Simulation summary

When rhombohedral Pd$_{4}$GeSe$_{8}$ (R$\bar{3}$m, no. 166) is calculated with DFT (PBEsol), the density of states within about 0.4 eV of the Fermi level is 0.443 states/eV per atom.
We ran DFT (PBEsol) on tetragonal Fe$_{2}$CoAuN (P4/mmm, no. 123) and found that its density of states within about 0.4 eV of the Fermi level is 0.982 states/eV per atom, its spin polarisation near the Fermi level is -52.81 %, its largest spin moment on one atom is 2.344 μB, its magnetocrystalline anisotropy (positive for an easy axis) is 0.043 meV/atom, its magnetocrystalline anisotropy per volume (positive for an easy axis) is 0.624 MJ/m³ and its energy of mixing from Co3AuN and Fe3AuN in the Pm-3m structure is -10.27 meV/atom.
We ran optB88-vdW on TaNbW2 (F-43m) and found that its density of states within about 0.4 eV of the Fermi level is 0.726 states/eV per atom.
We ran DFT-LDA on trigonal Ta$_{6}$S$_{11}$Br (P3, no. 143) (far pair) and found that its density of states within about 0.4 eV of the Fermi level is 0.533 states/eV per atom.